Simulation summary

| Crystal | Symmetry | Case | Method | Remark | Result | expt. |
|---|---|---|---|---|---|---|
| Ti<sub>2</sub>ZrHfSi<sub>8</sub> | Cm | -0.5% biaxial strain in the (001) plane | PBE | - | density of states within about 0.4 eV of the Fermi level 0.276 states/eV per atom; energy relative to the unstrained cell 0.819 meV/atom; mean in-plane stress, positive in tension -1.594 GPa | - |
| OsCaS<sub>3</sub> | I4/mcm | - | MACE-MPA-0 (machine-learned potential) | - | volume 19.0 Å³/atom | - |
| HfNBr | - | two-dimensional (2D) nanosheet | revTPSS | - | electron affinity 3.99 eV | - |
| GeBi2S2Te2 | - | sheet | PBE+SOC | doubtful | work function 5.36 eV | - |
| In<sub>2</sub>Mg<sub>4</sub>SbAs | P4/mmm | on the lattice of Li4In2SbAs | revPBE | doubtful | density of states within about 0.2 eV of the Fermi level 0.468 states/eV per atom | - |
| AlGaSb<sub>2</sub> | P-4m2 | -1% biaxial strain in the (001) plane | PET-OMAD-S (machine-learned potential) | without LO-TO splitting | highest zone-center phonon frequency 326 cm-1 | - |
| GeSiCSn | Pmm2 | at 8 GPa | PBE+D3 | - | volume 17.0 Å³/atom | - |
| Zr<sub>2</sub>Cu | C2/m | - | r²SCAN+rVV10 | - | density of states within about 0.2 eV of the Fermi level 0.920 states/eV per atom | - |
| VNb<sub>3</sub>C<sub>3</sub>Si | P3m1 | - | r²SCAN | - | formation energy -0.62 eV/atom | - |
| Ti<sub>2</sub>KCP | P4mm | -2.25% biaxial strain in the (110) plane | PBEsol | doubtful | density of states within about 0.2 eV of the Fermi level 0.342 states/eV per atom | - |
| SnMgO<sub>2</sub> | P4mm | on the lattice of CdSnO2 | PBE+D3(BJ) | - | calculated smallest direct gap 1.778 eV | - |
| SnSiO<sub>4</sub> | I4<sub>1</sub>md | +2.4% biaxial strain in the (001) plane, other dimensions held | MACE-MPA-0 (machine-learned potential) | - | energy relative to the unstrained cell 12.56 meV/atom; mean in-plane stress, positive in tension 7.467 GPa | - |
| GePbC2 | P3m1 | - | r²SCAN | doubtful: it includes the strain energy of another functional's geometry | formation energy 1.26 eV/atom | - |
| Ru2CoNiSi8 | R3m | - | vdW-DF-cx | - | density of states within about 0.4 eV of the Fermi level 0.362 states/eV per atom | - |
| WRuO<sub>5</sub> | P4/nmm | - | LDA | - | net magnetic moment 0.00 μB/atom | - |
| CuO<sub>2</sub> | Fd-3m | - | LDA | doubtful: it includes the strain energy of another functional's geometry | formation energy -0.19 eV/atom | - |
| Si<sub>2</sub>P<sub>2</sub>O | Cmc2<sub>1</sub> | -1% biaxial strain in the (001) plane | MACE-MPA-0 (machine-learned potential) | - | volume 18.6 Å³/atom | - |
| Nb<sub>2</sub>O<sub>5</sub> | Pbam | - | PBEsol | - | formation energy -2.65 eV/atom | Nb2O5 (phase not stated): formation enthalpy = -1900 kJ/mol, or -2.813 eV/atom (298 K) |
| V<sub>2</sub>S<sub>5</sub> | I4/mmm | - | PBE | - | density 2.111 g/cm³; mean distance to the nearest neighbour 2.209 Å; lattice constant a 6.147 Å; lattice constant c 10.92 Å; shortest distance from V to another atom 2.157 Å | V2S5 (phase not stated): density = 3 g/cm³ (288 to 298 K) |
| CuCo<sub>2</sub> | I4/mmm | - | r²SCAN | doubtful: it includes the strain energy of another functional's geometry | formation energy 0.11 eV/atom | - |
| MoS2 | - | sheet, -1.6% biaxial strain in its plane | HSE06 | - | calculated smallest direct gap 2.559 eV | - |
| Hf2ZrTiO8 | P-42m | +1.5% biaxial strain in the (001) plane | PET-OMat-S (machine-learned potential) | - | energy relative to the unstrained cell 6.223 meV/atom; mean in-plane stress, positive in tension 5.909 GPa | - |
| MnTe | P6<sub>3</sub>/mmc | +1% biaxial strain in the (11-20) plane | MACE-MPA-0 (machine-learned potential) | - | energy relative to the unstrained cell 0.737 meV/atom; mean in-plane stress, positive in tension 0.494 GPa | - |
| KLaTi2O6 | P4/mmm | +2% biaxial strain in the (001) plane | LDA | - | strain normal to the (001) plane -1.389 % | - |